{"compound": "vacuum-separated HfO2 (101) slab containing 6 cation planes and constructed from the tetragonal structure (space group P42/nmc)", "system": "indices referred to a 3.6 × 3.6 × 5.2 Å cell, clean surfaces, 2 Sm substituting for Hf and 1 O vacancy per 45 Å² surface cell, dopants in the top cation layer", "method": "r2SCAN+rVV10", "remark": "this method missed its lab check; the doped film is only metastable; the doped film is only metastable with the dopants in the middle", "segregation energy from the film's middle (negative if favorable) [eV per Sm]": -0.924}